Simulation summary

| formula | system | method | remark | result |
|---|---|---|---|---|
| *Rh(CO) → *Rh + *CO on Rh(211) | - | rev-vdW-DF2 | - | transition-state Rh–C bond length for the bond being broken 2.53 angstrom; magnitude of the imaginary frequency at the transition state in the rigid-slab approximation 118 1/cm; net Bader charge of the adsorbate at the transition state -0.16 e; ZPE correction to the forward barrier 0.00 eV |
| CH₂CC* ⟶ CHCC* + H* at the Si-terminated (011) facet of PtSi (lattice constants b < a < c) | - | rev-vdW-DF2 | the barrier may be too low, as DFT didn't follow the whole path | transition-state C–H bond length for the bond being broken 1.81 angstrom; magnitude of the imaginary frequency at the transition state in the rigid-slab approximation 398 1/cm; net Bader charge of the adsorbate at the transition state -1.56 e; ZPE correction to the forward barrier -0.18 eV |
| methylated a-SiO₂ representing SiOCH, with surface densities of 2.8 nm⁻² for Si-CH₃ and 1.4 nm⁻² for OH | HfCl4 adsorbed on a full inhibitor layer of (dimethylamino)trimethylsilane (bound by SiMe3(NMe2) + H* → SiC3H9* + C2H7N; 0.7 per nm²), A = 1.45 nm² per cell | optB88-vdW//r2SCAN+rVV10 | not checked against measurements; one patch of a glass that a learned potential made; the slab may have a lower form | E_ads of the molecule (negative = bound) -0.62 eV |
| an isolated pair of neutral Be and Ge atoms | lowest electronic state found, relative to the separate atoms | scalar-relativistic PBE0 | not checked against measurements | V(r = 1.4 Å) 5.471 eV; V(r = 1.5 Å) 3.013 eV; V(r = 1.6 Å) 1.268 eV; V(r = 1.8 Å) -0.669 eV; V(r = 2 Å) -1.393 eV |
| p(2×2)-O/Ir(111) (0.25 ML, fcc hollow) | Zr atom (bonded to 3 N and 5 C, and to O of the surface) of intact adsorbed ZrCp(NMe2)3, adsorbed at a surface density of 0.98 × 10¹⁴ per cm² | PBEsol ΔSCF on r2SCAN+rVV10 geometries | its lab check passed, but had no case like this; its calibration, in a metal, may not carry over; less sure for a transition metal in a compound | E_B(Zr 3d5/2) (E_F = 0, calibrated to one experimental line) 180.14 eV |
| Si₃N₄ (amorphous, surface F: 4.3 nm⁻², surface NH: 4.3 nm⁻²) | etch step (*N)3SiF + COF2(g) → (*N)2SiF2 + *N(COF) (COF2 breaking the Si-N back bond), cleavage of the 1.77 Å bond of the Si initially coordinated by F at 1.58 Å and N at 1.73, 1.77 and 1.80 Å, cell area 1.16 nm² | HSE06-D3(BJ)//r2SCAN+rVV10 | one patch of a glass that a learned potential made; one site of one small amorphous model; the surface is metastable, as it has a lower form | calculated energy gap E_g of the thin slab with its surface states prior to the reaction 4.96 eV; E_HOMO − E_vac of the slab before reaction -6.93 eV; E_LUMO (slab, before reaction, vs. vacuum) -1.96 eV; calculated thin-slab band gap including surface states at the transition state 5.09 eV |
| monoclinic ZrO₂ | point defect Nb(Zr) | r2SCAN with HSE06 band edges | this method missed its lab check on levels | zero-phonon transition energy for hole capture by the q = 0 defect 3.92 eV; lattice relaxation energy for hole capture by the 0 charge state 0.81 eV; avg. phonon energy (h⁺ capture at q = 0) 79 meV; lower bound on the electron–phonon coupling strength (Huang–Rhys S) for hole capture at defect charge 0 10.2; classical energy barrier for hole capture by multiphonon emission at charge 0 3.01 eV; luminescence band width at 300 K for capture of a hole by the defect with charge 0 0.62 eV |
| gas-phase dissociative ionization e⁻ + ZnCl(OEt) → Zn(OEt)⁺ + Cl + 2 e⁻ | - | B2GP-PLYP-D3(BJ)//ωB97X-D3(BJ) | not checked against measurements | thermochemical reaction threshold ΔE(0 K) 12.59 eV |
| gaseous (ethyldimethylamine)trihydridoaluminium (AlH3(NEtMe2)) | C atom (bonded to 3 H and N; one of 2 alike), isolated gas-phase molecule | RPBE ΔSCF on r2SCAN+rVV10 geometries | its lab check passed, but lacked some of these elements | C 1s core-electron binding energy (CEBE) relative to vacuum after calibration to a single measured line 291.89 eV; C 1s core-level shift with respect to C bound to 4 H atoms in gaseous CH₄ 1.05 eV |
| zinc-blende ZnS(110), with one H2S for each top Zn, a third of them split into SH and H | surface S atom (bonded to Zn, and to Mo of the adsorbate; accepting 2 H bonds from S; 0.2 Å below the adsorbate-free surface's top heavy atom) beside the adsorbed product of the step S-H* + MoO2Cl2 → S-MoO2Cl* + HCl, coverage 0.82 per nm² | PBEsol ΔSCF on r2SCAN+rVV10 geometries | its lab check passed, but had no case like this; the surface is metastable, as it has a lower form; the product may have lower forms | S 2p3/2 binding energy (referenced to the vacuum level of the adsorbate-free surface, calibrated to one measured line) 166.74 eV; E_B(S 2p3/2) − E_B(substrate S 2p3/2) 0.27 eV |
| cleavage of oxygen from surface-bound CO₂, with CO and O both staying adsorbed, on θ-CuAl₂(001) terminated by aluminum | - | harmonic transition-state theory on r2SCAN+rVV10//rev-vdW-DF2 | the same calculation in rev-vdW-DF2 missed its lab check on barriers; the surface itself rearranges; the saddle is mainly another motion than the bond's breaking | log₁₀ of the forward rate constant k_f (s⁻¹) at 200 °C 6.9; log₁₀ of the forward rate constant k_f (s⁻¹) at 300 °C 8.0; log₁₀ of the forward rate constant k_f (s⁻¹) at 400 °C 8.7; log10 of the backward rate constant in site⁻¹ s⁻¹ at 300 °C and unit coverages 2.8; log10 of the reaction probability per incident gas molecule at 300 °C 0.0 |
| an isolated pair of neutral B and Al atoms | lowest electronic state found, the interaction energy over the bare nuclei's repulsion | scalar-relativistic r2SCAN | not checked against measurements | Coulomb screening factor for atoms 0.7 Å apart 0.0564; Coulomb screening factor for atoms 0.8 Å apart 0.0425; Coulomb screening factor for atoms 0.9 Å apart 0.0329; Coulomb screening factor for atoms 1 Å apart 0.0255; Coulomb screening factor for atoms 1.1 Å apart 0.0193; Coulomb screening factor for atoms 1.2 Å apart 0.0140 |
| gas-phase dissociative electron attachment e⁻ + CoMe2 → CoMe⁻ + CH3 | - | ωB97M-V//ωB97X-D3(BJ) | not checked against measurements; a ground state's spin is unsure | thermochemical reaction threshold ΔE(0 K) 1.59 eV |
| gaseous ZrF⁻ | triplet, anion of: zirconium monofluoride | B2GP-PLYP-D3(BJ)//ωB97X-D3(BJ) | the singlet is spin-contaminated, so the true gap is probably about twice this; spin-contaminated | singlet–triplet splitting ΔE_ST (singlet minus triplet, no ZPE) 0.23 eV |
| I transfer from Al(Me-amd)I* to the Al/Rh-terminated RhAl(110) surface to give Al(Me-amd)* and I* | Me-amd: N,N'-dimethylacetamidinate | optB88-vdW//rev-vdW-DF2 | this method puts whole depositions too far uphill; a pose with a barely broken bond is lower | energy change of the surface reaction, each species adsorbed on its own -0.31 eV |
| amorphous In-Zn mixed oxide with a molar In-to-Zn ratio of 5:1 | In atom (bonded to 6 O; 2.80 Å from the defect) at interstitial H (charge +1; as a hydroxyl; nearest metals In at 2.4 Å, In at 2.5 Å, In at 2.6 Å, In at 2.8 Å and In at 3.3 Å) | LAK on r2SCAN geometries | such values missed their lab check, which had only other elements; a learned potential made the glass | ¹¹⁵In nuclear quadrupole coupling constant (C_Q) 243 MHz |